Calculated properties

Crystal & Symmetry & Case & Method & Remark & Result \\
\hline
Co/Si-terminated CoSi$_2$(110) with one Si atom 3.8 Å below the surface replaced by In & - & - & r2SCAN+rVV10 on rescaled rev-vdW-DF2 geometries & the same calculation in rev-vdW-DF2 missed its lab check on pure metals & substitutional incorporation energy (In source: gaseous InH$_3$ minus 3/2 H$_2$, Si sink: crystalline Si) 0.00 eV \\
reaction HCl* → Cl* + H* on Ru/Si-terminated CsCl-type RuSi(110) precovered with 3.1 Cl per nm² & - & A = 0.97 nm² & optB88-vdW//rev-vdW-DF2 & the same calculation in rev-vdW-DF2 missed its lab check on clean surfaces' barriers; any barrier to entering the layer is left out & transition-state energy relative to the gas-phase reactant -0.17 eV \\
aqueous-phase scission of the silicon–oxygen bond in Si(OH)F$_2$-OSiH$_3$ (a molecular model for SiO$_2$) by H$_3$PO$_4$ & - & 6 extra explicit H2O, [etchant] = 1 M, associative pathway & B3LYP-D4/C-PCM & this method missed its lab check & Gibbs free energy increase at 25 °C between the two points that define the ωB97M-V barrier 44.2 kJ/mol \\
gas-phase dissociation Y(OH)(OEt)2 → Y(OEt)2 + OH & - & - & CCSD(T)//ωB97X-D3(BJ) & not checked against measurements & bond cleavage energy at 0 K 5.30 eV \\
γ-InSe (R3m) with Cd on 2% of the In sites (3.4×10²⁰ cm⁻³) & - & bulk layered crystal, periodic array of neutral dopants, site beside 3 Se and 1 In (in its layer's upper half, along z), at the undoped r2SCAN+rVV10 lattice, site symmetry 3m, no spin-orbit coupling & LAK on r2SCAN+rVV10 geometries & not checked against measurements; another form is close in energy, and other methods may prefer it & number of mobile holes per impurity atom 1 \\
the reaction CH3OH* → CH2OH* + H* on Ru(10-15) precovered with 8.9 CO per nm² & - & 1.35 nm² cell & harmonic transition-state theory on optB88-vdW//rev-vdW-DF2 & the same calculation in rev-vdW-DF2 missed its lab check on clean surfaces' barriers; the barrier may be too high, as the path starts above the reactants' lowest state; the layer rearranges into a higher form than its reference, and a lower one may exist; the search may have missed a lower arrangement of the layer & log₁₀ of the forward rate constant k$_f$ (s⁻¹) at 200 °C 4.5; log₁₀ of the forward rate constant k$_f$ (s⁻¹) at 300 °C 5.9; log₁₀ of the forward rate constant k$_f$ (s⁻¹) at 400 °C 7.0; common logarithm of the rate constant of the back reaction in s⁻¹ per site, at 300 °C and unit coverages 8.7 \\
hexagonal boron nitride & - & $\mathrm{Mg_{B}}$–$\mathrm{C_{B}}$ pair, at the measured lattice, charge -1, spin 1/2, about C1 symmetry, nucleus: B with 3 N at 1.38 to 1.51 Å, 2.59 Å from the atom with the most spin & HSE & this charge is never the stable one & ¹¹B nuclear quadrupole coupling eQV_zz/h 3.36 MHz; nuclear quadrupole coupling asymmetry η 0.47; local spin population from Voronoi analysis 0.035 electrons; local s-channel spin population (PAW-sphere projection) 0.001 electrons; PAW-sphere p spin population of the atom 0.018 electrons \\
the aqueous reaction Si(OH)2(OSiH3)(CH2NH2) + H2O → Si(OH)3(CH2NH2) + SiH3(OH) & - & undissociated molecules at 1 mol/L in pure water, no explicit solvent & PBE0-D3(BJ)/SMD//B3LYP-D4 & checked against only a few measurements & ΔG at 25 °C 6.8 kJ/mol \\
In-Ga-Zn oxide (amorphous, 2:3:1 metal atomic ratio) & - & Zn atom (bonded to 4 O and 1 H; to 4 O without the defect; 1.92 Å from the defect) at an O vacancy holding one H (charge +1; as H on metal; the missing O was bonded to 1 In, 1 Ga and 1 Zn; nearest metals In at 1.7 Å, Zn at 2.1 Å, Ga at 2.4 Å, In at 3.2 Å and In at 3.4 Å) & LAK on r2SCAN geometries & such values missed their lab check; a learned potential made the glass; includes a lasting rearrangement of the glass & ⁶⁷Zn quadrupolar coupling constant C_Q 13.6 MHz \\
Ag(111) (clean surface) & - & ordered monolayer of the sulfonic acid C8H18O3S (R-SO3H → RSO3* + ½ H2, R = octyl), packing density 3.47 molecules/nm², 1 per supercell & r2SCAN+rVV10 on rev-vdW-DF2 geometries & this kind of calculation missed its lab check; such changes were mostly too negative & work function shift relative to the uncoated surface -0.79 eV \\
one carbon atom on suspended defect-free monolayer 1H-MoS$_2$ & - & translocation transition state & HSE06-D3(BJ) on r2SCAN+rVV10 geometries & bonds of the sheet break open & M$_{tot}$ (spin) 2 μ_B; computed Γ–Γ electronic gap with 81 membrane atoms per supercell 0.94 eV \\
hexagonal lanthanum oxide & P-3m1, no. 164 & $\mathrm{O_{i}}$–$\mathrm{Al_{La}}$ pair, charge state -2 & r²SCAN & - & O Bader charge (one atom, 5.5 Å from the defect center) -1.41 e; avg. Bader charge (2 La sites, 6.3 Å from defect center) 2.07 e \\
clean Si(001)-(2×1) surface, ε$_{xx}$ = ε$_{yy}$ = −3.0% & - & neutral S atom on Si's site, surface supercell of 2.22 nm² & r2SCAN+rVV10 & its electronic state is in doubt & ⟨d(S–host)⟩, layer 3, under a dimer row 2.35 Å; d$_{avg}$ of the S–host bonds with S in atomic layer 6 2.40 Å \\
cubic hafnium nitride & Fm-3m, no. 225 & $\mathrm{Cl_{i}}$ defect, Cl on the N site with the host atom pushed off it, p(Cl$_2$) = 1 bar, assuming no compound formation & PBEsol on rescaled r2SCAN geometries & not checked against measurements; the small cell strains the interstitial, raising its energy & base-10 logarithm of the solid solubility of chlorine at 100 °C in atoms per matrix atom -106.0; base-10 logarithm of the solid solubility of chlorine at 400 °C in atoms per matrix atom -60.7; base-10 logarithm of the solid solubility of chlorine at 800 °C in atoms per matrix atom -39.6 \\
K on W's site in amorphous W36Si14N50 & - & mean over sites & RPBE on r2SCAN geometries & not checked against measurements; a learned potential made the glass; only 1 site gave a value; sites were chosen for an easy hop of the host's atom & attractive interaction energy with a neighbouring W vacancy (negative if repulsive) 0.80 eV \\
initially bare Au(100), after adsorbing 11.9 F per nm² & - & reaction F(g) → F(surface), 1.34 nm² cell & rev-vdW-DF2//r2SCAN+rVV10 & r2SCAN+rVV10 missed its lab check; a rebuilt layer, which a real surface needn't reach & average ΔE of reaction over the coverage range from zero to the present coverage -2.87 eV \\
cubic aluminum antimonide & F-43m, no. 216 & under uniaxial tension along [110], all other stress components relaxed & GGA-PBEsol & - & Cauchy stress at 15% tensile strain 8.10 GPa; Cauchy stress at 17.5% tensile strain 8.47 GPa; Cauchy stress at 20% tensile strain 8.42 GPa; Cauchy stress at 22.5% tensile strain 7.26 GPa \\
CH$_3$CH(CH$_3$)OH adsorbed on the Si/Ti termination of Ti$_5$Si$_3$(0001) & - & - & optB88-vdW//rev-vdW-DF2 & the same calculation in rev-vdW-DF2 missed its lab check; the program warned about an electronic state & E$_{ad}$ (negative = bound) -1.27 eV; formation energy referenced to gas-phase CH$_4$, H$_2$O and H$_2$ 0.85 eV \\
hydroxylated α-Al$_2$O$_3$ (0001) with a bridging OH density of 15.3 nm⁻² & - & reaction O-H* + SnCl4 → O-SnCl3* + HCl (first ligand exchange), simulation cell of area 1.37 nm² & r2SCAN+rVV10 & - & length of the new tin–oxygen bond in the reaction product 2.00 Å \\
Si0.5Ge0.5(100)-(2×1), with one H on each dimer atom, after adsorbing 13.1 O per nm² & - & removal of one surface atom as GeH(g), 1.23 nm² cell & RPBE//r2SCAN+rVV10 & not checked against measurements; a rebuilt layer, which a real surface needn't reach; an upper bound; one random arrangement of the alloy & energy of removal at the most favourable site found, using surface ligands where any are needed 2.33 eV \\
hexagonal molybdenum monocarbide & P-6m2, no. 187 & $\mathrm{Mn_{Mo}}$ defect & optB86b-vdW on r2SCAN geometries & not checked against measurements & dissolution energy of Mn with elemental bulk Mn and Mo as reference states 0.94 eV \\
bare (110)-oriented Mo & - & band of the torsion of CH3 bonded to C (one mode per cell) at the reacting site after the step Ru(dmbd)(CO)3 → Ru(dmbd)(CO)2* + CO* (dmbd = 2,3-dimethylbutadiene), simulation cell of 1.1 nm² & rev-vdW-DF2 & not checked against measurements; the product may have lower forms & IR band intensity per simulation cell (electric field along the surface normal) 0.0 km/mol \\
cubic palladium & Fm-3m, no. 225 & under uniaxial tension along [111], all other stress components relaxed & GGA-PBEsol & the same calculation in r2SCAN missed its lab check; in r2SCAN an instability sets in before the peak & tensile σ$_{ideal}$ (first true-stress peak) 26.5 GPa \\
hydroxylated monoclinic ZrO2(001), with 7.5 bridging OH per nm² & - & Ta atom (in C12H29N3Ta; bonded to 3 N, and to 3 O of the surface) of the adsorbed product of the step O-H* + Ta(NtBu)(NEt2)3 → O-Ta(NtBu)(NEt2)2* + HNEt2, coverage 0.93 per nm² & r2SCAN+rVV10 & the product may have lower forms & d$_{min}$(Ta–N) 1.78 Å; longest Ta-N bond distance 2.13 Å; shortest adsorbate–surface Ta–O distance 2.15 Å; longest Ta–O(surf) bond length 2.35 Å; vertical offset Δz from the highest non-H atom of the pre-adsorption surface 1.2 Å \\